Calculated properties

compound, symmetry, case, experimental value, functional, remark, result
Zr5C3Sn2, P-1, "neutral Zr vacancy (site 3 of 3), 30-atom cell", -, r2SCAN meta-GGA, -, density of states within about 0.4 eV of the Fermi energy 0.316 states/eV per atom
cubic zinc titanium oxide (Zn₂TiO₄), "Fd-3m, no. 227", "neutral V_Ti defect, relative to the pure elements, supercell of 28 atoms", -, r2SCAN meta-GGA, -, energy of formation 14.5 eV
tetragonal yttrium copper silicide (YCu₂Si₂), "I4/mmm, no. 139", -, -, r2SCAN+SOC, -, E_f -0.6 eV/atom
Mo2GaB, P63/mmc, -, -, PET-MAD-S 1.6 (machine-learned potential), -, modulus of rigidity (Hill average) 81.73 GPa; Hill Young's modulus E_H 212.6 GPa; stiffness matrix element C11 283.3 GPa; stiffness matrix element C12 108.1 GPa; stiffness matrix element C13 159.5 GPa; stiffness matrix element C33 189.3 GPa
Cu2Hg4Al2Te3Se5, Pm, -, -, r2SCAN-L, doubtful: it includes the strain energy of another functional's geometry, mixing energy relative to CuHg₂AlTe₄ and CuHg₂AlSe₄ in the Pmn21 structure 19.62 meV per atom
Sc2Au3In, P-3m1, "(10-10) surface, 12.3 Å film", -, mBEEF, -, work function 4.1 eV
tetragonal yttrium cobalt gallium germanide (Y₂Co₄GaGe₃), "P-4m2, no. 115", "Si_Ga defect, 1 out of 4", -, DFT (PBEsol), -, density of states within about 0.4 eV of the Fermi energy 0.771 states/eV per atom
niobium iron boride (NbFe₄B₂), -, "thin (100)-oriented layer, approximately 8 Å thick, indexed in the ordered unit cell, with Os on the outermost Fe sites", -, HSE06 hybrid DFT, "doubtful: the cells may be in different spin or electronic states, so their differences needn't come from the stated change", density of states within about 0.2 eV of the Fermi energy 0.482 states/eV per atom
hexagonal Zn₃S₂Te, "P6₃mc, no. 186", -, -, DFT (PBEsol), doubtful: the gap is so narrow that the bands may be inverted, hole eff. mass (directional harmonic avg.) 0.270 m0
orthorhombic Ti-Rh compound Ti₇Rh, "Immm, no. 71", -, -, MACE-MPA-0 (machine-learned potential), -, modulus of rigidity (Hill average) 43.14 GPa; Hill Young's modulus E_H 117.1 GPa; Voigt-Reuss-Hill Poisson ratio ν_VRH 0.357; longitudinal sound velocity v_l (polycrystalline) 5.930 km/s; polycrystalline transverse sound velocity 2.794 km/s; Θ_D (elastic) 368.1 K
BaSr3O4, Amm2, -, -, r2SCAN meta-GGA, doubtful: two programs disagree under PBEsol, E_f -2.8 eV/atom
AgSnBi, I4mm, "(100) surface, 8.4 Å film", -, HISS, -, work function 4.2 eV
Cs2HgSnTe4, I-42m, "(100) surface, 4.5 Å film", -, HISS, -, calculated minimum direct band gap 2.486 eV
orthorhombic Hf-Au-Ga compound HfAu₄Ga, "Cmmm, no. 65", "(100) facet, slab thickness = 4.9 Å", -, DFT (PBEsol), -, surface energy γ 1.1 J/m^2
trigonal Au-Ag-In-Sn compound Au₄Ag₅InSn₂, "P3m1, no. 156", -, -, vdW-DF-cx, -, density of states within about 0.4 eV of the Fermi energy 0.300 states/eV per atom
triclinic MnGa₂S₂Se₂, "P1, no. 1", "neutral Sᵢ defect, calculated in a cell of 35 atoms", -, HSE06 hybrid DFT, -, calculated largest eigenvalue gap in the neighborhood of the Fermi level 2.384 eV; calculated gap between the highest occupied and lowest unoccupied levels 2.384 eV; total magnetization of the cell 25 μB; largest single-site spin moment (m_max) 4.524 μB
triclinic Sr-Pt-In compound SrPt₂In₂, "P-1, no. 2", "Ga_In defect (4-fold site), 1 out of 12", -, HISS, -, density of states within about 0.4 eV of the Fermi energy 0.379 states/eV per atom
Ti3Cu3O, Fd-3m, "Al substituting for Cu (12-fold site), 1 in 12", -, r2SCAN meta-GGA, "doubtful: the average over energy may be far from the value at the Fermi level itself, and can even change the other way", density of states within about 0.4 eV of the Fermi energy 0.833 states/eV per atom
η2-AlCu, -, "Hg_Al defect (next to 3 Al and 8 Cu), with 10% mercury", -, BLYP, -, density of states within about 0.4 eV of the Fermi energy 0.227 states/eV per atom
orthorhombic W-Mo-Co compound W₂MoCo₃, "Pmm2, no. 25", "neutral Mo_W defect (next to 9 Co, 1 Mo and 2 W), calculated in a cell of 36 atoms", -, HSE12s, "doubtful: the cells may be in different spin or electronic states, so their differences needn't come from the stated change", density of states within about 0.4 eV of the Fermi energy 0.583 states/eV per atom
Mn5Ge3, Im-3m, -, -, HSE06 hybrid DFT, doubtful: it includes the strain energy of another functional's geometry, E_f 0.6 eV/atom
orthorhombic plutonium bromide (PuBr₃), "Cmcm, no. 63", "nanosheet, 2 ML", -, rVV10, -, cleaving energy 0.3 J/m^2
NbV5MoMn, Amm2, -, -, SevenNet-0 (machine-learned potential), -, max. Γ phonon freq. (computed cell) 249.4 1/cm; mixing energy relative to Nb₆MoMn and V₆MoMn in the Cmmm structure -1.846 meV per atom
hardystonite (Ca₂ZnSi₂O₇), -, -, -, HSE06 hybrid DFT, -, calculated largest eigenvalue gap in the neighborhood of the Fermi level 5.890 eV; calculated gap between the highest occupied and lowest unoccupied levels 5.890 eV
Hg2SiGeO6, R-3, -, -, HSE06 hybrid DFT, -, E_f -1.2 eV/atom
monoclinic scandium indium aluminum nitride (ScInAl₂N₄), "C2/m, no. 12", "(010) facet, slab thickness = 6.1 Å", -, r2SCAN+rVV10, -, surface energy γ 2.4 J/m^2
iron silicide (Fe₁₀Si), -, "thin (100)-oriented layer, ~10 Å thick, outermost Fe replaced by Ru", -, r2SCAN meta-GGA, -, work function 4.2 eV
A15 Mo3Sn, Pm-3n, "Ge substituting for Mo, 1 in 24", -, r2SCAN meta-GGA, -, energy of substitution 1.6 eV
tetragonal Ti-Au compound TiAu₂, "I4/mmm, no. 139", "Rh_Ti defect, 1 out of 9", -, DFT (PBEsol), -, density of states within about 0.4 eV of the Fermi energy 0.750 states/eV per atom; spin polarization ratio near the Fermi energy 8.89 %; largest single-site spin moment (m_max) 0.292 μB
beta-PbO₂, -, "(100) facet, slab thickness = 7.5 Å", "bulk PbO2 (β, P42/mnm): optical gap 1.7 eV", HSE06 hybrid DFT, -, calculated energy band gap 1.3 eV
K2Ag2GeS4, Fddd, "(001) surface, 5.2 Å film", -, HSE12s, doubtful: it includes the strain energy of another functional's geometry, surface energy γ 0.2 J/m^2
rhombohedral platinum boride (Pt₄B), "R-3m, no. 166", "(0001) facet, slab thickness = 5.3 Å", -, r2SCAN meta-GGA, doubtful, density of states within about 0.2 eV of the Fermi energy 0.818 states/eV per atom